DFT results

## monoclinic Sr6Te5 (#12)
r2SCAN+rVV10 shifted to the HSE06 gap results
calculated blueshift of the absorption onset from the bandgap: 0.21 eV
absorption threshold for vertical transitions at α = 10 μm⁻¹: 1.40 eV
α_direct at λ = 589 nm: 13 per μm
η_max of an ideal 0.5 μm thick solar cell (direct transitions only): 16.9 %